DFT-r2SCAN predicts that a neutral Ti monovacancy (VTi) (12-fold site) in Ti6BP2 (P-62m) (cell size N_atoms = 27) has an electronic DOS in a window of about ±0.4 eV centered on the Fermi energy of 0.615 states/eV per atom.
r2SCAN+SOC predicts that a neutral W monovacancy (VW) in WHfSi (Pnma) (cell size N_atoms = 24) has an electronic DOS in a window of about ±0.4 eV centered on the Fermi energy of 0.336 states/eV per atom.
DFT-PBEsol gives a Ti-for-Nb substitution (TiNb) (site 1 of 3) in MoNb5 (P4/mmm) (substituted fraction x = 1/20) an electronic DOS in a window of about ±0.4 eV centered on the Fermi energy of 1.200 states/eV per atom.
DFT (LDA) gives VSnS3Te (P3m1) an electronic DOS in a window of about ±0.4 eV centered on the Fermi energy of 0.459 states/eV per atom, a spin polarisation of the electronic states near the Fermi level of 66.16 % and a largest local magnetic moment (spin contribution) of 1.462 μ_B.
HSEsol predicts that AlZr3CN (P-3m1) has an electronic DOS in a window of about ±0.4 eV centered on the Fermi energy of 0.310 states/eV per atom.
DFT-HSE06 predicts that Pd4Sr2GeAs3 (C222) has an electronic DOS in a window of about ±0.4 eV centered on the Fermi energy of 0.413 states/eV per atom.
DFT-PBEsol predicts that Pd2Ni2GeTi (P4mm) (remark: doubtful: the average over energy may be far from the value at the Fermi level itself, and can even change the other way) has an electronic DOS in a window of about ±0.4 eV centered on the Fermi energy of 0.541 states/eV per atom.
HISS predicts that Zr2Ti2PdAu (I-4m2) has an electronic DOS in a window of about ±0.4 eV centered on the Fermi energy of 0.474 states/eV per atom and a Zr4PdAu–Ti4PdAu mixing energy (P4/mmm endmembers as reference) of 47.53 meV atom⁻¹.
r2SCAN+SOC gives an Ag-for-Au substitution (AgAu) (5-fold site) in CuAu3Ba2As4 (C222) (substituted fraction x = 1/9) an electronic DOS in a window of about ±0.4 eV centered on the Fermi energy of 0.355 states/eV per atom.
DFT-r2SCAN gives Pd12Au3Sb (P4/mmm) an electronic DOS in a window of about ±0.4 eV centered on the Fermi energy of 1.000 states/eV per atom.
HISS predicts that a neutral Sn monovacancy (VSn) (site 1 of 3) in Sn3Si4C3 (Cm) (cell size N_atoms = 30) (remark: doubtful: a label or description may not fit the structure that was computed) has an electronic DOS in a window of about ±0.4 eV centered on the Fermi energy of 0.092 states/eV per atom.
DFT-PBEsol predicts that MoTiW2Si4 (Pmm2) has an electronic DOS in a window of about ±0.4 eV centered on the Fermi energy of 0.528 states/eV per atom.
DFT-r2SCAN predicts that Ga4Pd19NiMn4 (I4/mmm) has an electronic DOS in a window of about ±0.4 eV centered on the Fermi energy of 0.563 states/eV per atom, a spin polarisation of the electronic states near the Fermi level of -24.44 % and a largest local magnetic moment (spin contribution) of 4.245 μ_B.
DFT-PBEsol predicts that MoHfGe (P31m) has an electronic DOS in a window of about ±0.4 eV centered on the Fermi energy of 0.871 states/eV per atom.
DFT-HSE06 gives the neutral Pd self-interstitial (Pd(i)) in Pd4Sr3Sb4 (Immm) (cell size N_atoms = 33) an electronic DOS in a window of about ±0.4 eV centered on the Fermi energy of 0.362 states/eV per atom.
optPBE-vdW predicts that a neutral Hf monovacancy (VHf) in Cu2Pd5Hf (C2/m) (cell size N_atoms = 32) has an electronic DOS in a window of about ±0.4 eV centered on the Fermi energy of 0.716 states/eV per atom.
DFT-HSE06 predicts that an Au-for-Co substitution (AuCo) in L12 Co3Ta (substituted fraction x = 1/24) has an electronic DOS in a window of about ±0.4 eV centered on the Fermi energy of 0.436 states/eV per atom.
r2SCAN+SOC gives Bi substituting for Nb in Nb3Te4 (P63/m) (1 in 12) an electronic DOS in a window of about ±0.4 eV centered on the Fermi energy of 0.423 states/eV per atom.
vdW-DF-cx gives GaNiRuMg (F-43m) an electronic DOS in a window of about ±0.4 eV centered on the Fermi energy of 0.458 states/eV per atom.
DFT-PBEsol predicts that IrCu3Ag2Ni (Cm) has an electronic DOS in a window of about ±0.4 eV centered on the Fermi energy of 0.924 states/eV per atom and a NiAg2Cu4–NiAg2Ir4 mixing energy (Cm endmembers as reference) of 64.77 meV atom⁻¹.
AM05 gives V3CrMoAl (I4/mmm) an electronic DOS in a window of about ±0.4 eV centered on the Fermi energy of 0.857 states/eV per atom.
DFT-HSE06 gives InAuPd2 (P4/mmm) an electronic DOS in a window of about ±0.4 eV centered on the Fermi energy of 0.171 states/eV per atom.
r2SCAN+SOC gives InAu2Mg3 (Pmc21) an electronic DOS in a window of about ±0.4 eV centered on the Fermi energy of 0.283 states/eV per atom.
r2SCAN+rVV10+SOC gives a Bi-for-Si substitution (BiSi) in Sc5Si3 (P63/mcm) (substituted fraction x = 1/12) an electronic DOS in a window of about ±0.4 eV centered on the Fermi energy of 0.616 states/eV per atom.
DFT-r2SCAN predicts that an In-for-Fe substitution (InFe) (15-fold site) in Fe5Si3 (P63/mcm) (substituted fraction x = 1/20) has an electronic DOS in a window of about ±0.4 eV centered on the Fermi energy of 0.611 states/eV per atom, a spin polarisation of the electronic states near the Fermi level of -54.81 % and a largest local magnetic moment (spin contribution) of 2.340 μ_B.
MS-PBEl predicts that a Si-for-Ge substitution (SiGe) in Ir2Ti3Ge3 (P-62m) (substituted fraction x = 1/9) has an electronic DOS in a window of about ±0.4 eV centered on the Fermi energy of 0.574 states/eV per atom.
HISS gives ZnAuLaCa (F-43m) an electronic DOS in a window of about ±0.4 eV centered on the Fermi energy of 0.555 states/eV per atom.
DFT-PBEsol predicts that a neutral Ta monovacancy (VTa) (site 3 of 3) in Mo3Ta5 (P4/mmm) (cell size N_atoms = 32) has an electronic DOS in a window of about ±0.4 eV centered on the Fermi energy of 0.940 states/eV per atom.
DFT-r2SCAN gives GaTi2C (R-3m) an electronic DOS in a window of about ±0.4 eV centered on the Fermi energy of 0.361 states/eV per atom.
HSE12s predicts that a neutral Zn-on-Mg antisite defect (ZnMg) in InZn2LaMg (I-4m2) (cell size N_atoms = 25) has an electronic DOS in a window of about ±0.4 eV centered on the Fermi energy of 0.455 states/eV per atom.
DFT-PBEsol gives an Al-for-Pt substitution (Al(Pt)) in PtV7 (Im-3m) (substituted fraction x = 1/4) an electronic DOS in a window of about ±0.4 eV centered on the Fermi energy of 1.196 states/eV per atom.
DFT-HSE06 gives a Pt-for-Ni substitution (PtNi) in NiTi2 (Fd-3m) (substituted fraction x = 1/8) an electronic DOS in a window of about ±0.4 eV centered on the Fermi energy of 0.465 states/eV per atom.